Compound; Space group; Method; Formation energy per atom [eV per atom]
BSiPN4; R3; PET-OMat-S (machine-learned potential); -0.90